{"compound": "ScAgSn", "space_group": "F-43m", "method": "DFT-r2SCAN", "shear modulus [GPa]": 41, "Young's modulus E [GPa]": 105}
{"compound": "nitratine (NaNO3)", "space_group": "R-3c", "method": "DFT-r2SCAN", "ΔE_f [eV atom⁻¹]": -1.00, "lab value": "formation enthalpy = -466.5 kJ/mol (298 K)"}